Relaxed structures from a DFT study of a free-standing 1.91 nm thick (110) film of OsAl (Pm-3m); 9 atomic layers

They can include metastable forms, forms that only their symmetry keeps from distorting, and reference structures, such as a clean host or a free molecule. Many lattices were held, and may come from another functional.

A film (9 Al and 9 Os atoms), relaxed in PBEsol:
18
Lattice="2.9976 0 0 0 4.2392 0 0 0 32" pbc="T T F"
Al 0 0 7.459
Os 1.499 2.12 7.603
Os 1.499 0 9.641
Al 0 2.12 9.68
Al 0 0 11.754
Os 1.499 2.12 11.765
Os 1.499 0 13.873
Al 0 2.12 13.886
Al 0 0 16
Os 1.499 2.12 16
Os 1.499 0 18.127
Al 0 2.12 18.114
Al 0 0 20.247
Os 1.499 2.12 20.235
Al 0 2.12 22.32
Os 1.499 0 22.359
Os 1.499 2.12 24.397
Al 0 0 24.541

A film (9 Al and 9 Os atoms), relaxed in r2SCAN:
18
Lattice="2.9976 0 0 0 4.2392 0 0 0 32" pbc="T T F"
Al 0 0 7.505
Os 1.499 2.12 7.557
Al 0 2.12 9.646
Os 1.499 0 9.655
Os 1.499 2.12 11.75
Al 0 0 11.763
Os 1.499 0 13.877
Al 0 2.12 13.877
Al 0 0 16
Os 1.499 2.12 16
Os 1.499 0 18.123
Al 0 2.12 18.123
Al 0 0 20.237
Os 1.499 2.12 20.25
Os 1.499 0 22.345
Al 0 2.12 22.354
Os 1.499 2.12 24.443
Al 0 0 24.495
